- Ga2SSe (P-6m2), -3.6% (0001) biaxial strain: GLLB-SC (remark: doubtful) electron effective mass 0.48 m_e
- HfPtS2Se2 (P3m1), +2% uniaxial strain along [1-100]: PBE+D3(BJ) (remark: doubtful: the gap is so narrow that the bands may be inverted) electron effective mass 0.49 m_e
- CsInMoS4 (F-43m): vdW-DF-cx electron effective mass 0.88 m_e
- yttrium monoaluminate (YAlO3) (R-3): LDA (remark: doubtful) electron effective mass 2.00 m_e
- γ-trigermanium tetranitride (Fd-3m), uniaxial [110] strain of +2%, laterally clamped: LDA electron effective mass 0.19 m_e
- ReSe4V, nanosheet, in the unit cell of VReS4: LDA electron effective mass 0.50 m_e
- LiNaNbO6Sb (R3): PBE electron effective mass 0.60 m_e
- AlAs2Ga2P (Pm), (001) in-plane biaxial strain of +2%, no out-of-plane cell relaxation: PBE+D3(BJ) electron effective mass 0.06 m_e
- InO7ScSi2 (C2), +2% (010) biaxial strain: PBE electron effective mass 0.52 m_e
- IKMgNiO6 (P312): mBJ electron effective mass 1.34 m_e
- Ca2OS (P-4m2): rev-vdW-DF2 electron effective mass 0.54 m_e
- ZnAl2SiN4 (Pm): PBEsol electron effective mass 0.31 m_e
- MgPb2Se2Te (P-3m1), uniaxial strain ε = +0.8% along [0001]: PBE electron effective mass 0.22 m_e
- stannic fluoride (SnF4) (I4/mmm), +0.8% (001) biaxial strain: SCAN electron effective mass 0.57 m_e
- O3SbTl (R-3): MS2 electron effective mass 0.71 m_e
- BiKO6Ti2 (Amm2): PBE electron effective mass 2.57 m_e
- HfS6Se2Sn3 (Cm): GLLB-SC electron effective mass 0.40 m_e
- Ge5Si4Sn (Cm): PBE+rVV10L (remark: doubtful: the gap is so narrow that the bands may be inverted) electron effective mass 0.24 m_e
- As2Ga3P (Cm), uniaxial [001] strain of +2.4%, laterally clamped: PBE electron effective mass 0.03 m_e
- SSe6TeW4 (Cm): GFN1-xTB (tight binding) (remark: doubtful) electron effective mass 0.60 m_e
- Cu2InO4Sc (P-3m1), +0.75% (11-20) biaxial strain: PBE electron effective mass 0.47 m_e
- O6Pb2SnTi (P4mm): r2SCAN (remark: doubtful) electron effective mass 0.83 m_e
- Ba3O9SnTi2 (Cmm2): r2SCAN electron effective mass 1.16 m_e
- S2SeZn3 (P3m1), +1.5% (0001) biaxial strain: r2SCAN electron effective mass 0.17 m_e
- germanium disulphide (GeS2) (Ibam), -2.4% (001) biaxial strain: r²SCAN+D3(BJ) electron effective mass 0.58 m_e
- AsO10PSb2 (C2), uniaxial strain ε = -1.5% along [001]: PBE electron effective mass 0.54 m_e
- CdSnAl4O8 (C2/m): PBEsol electron effective mass 0.83 m_e
- Hf2SSe3 (P3m1): PBE+D3(BJ) (remark: doubtful: the gap is so narrow that the bands may be inverted) electron effective mass 0.42 m_e
- cubic perovskite sodium metatantalate: LDA+SOC electron effective mass 0.38 m_e
- AlIn3N7Sc3 (Cm), +2% (001) biaxial strain: r2SCAN (remark: doubtful) electron effective mass 0.53 m_e
- Na2O4PbTi (I-4m2): PBE (remark: doubtful) electron effective mass 0.99 m_e
- rhombohedral chromic bromide, -0.5% (0001) biaxial strain: vdW-DF-C09 (remark: doubtful) electron effective mass 1.81 m_e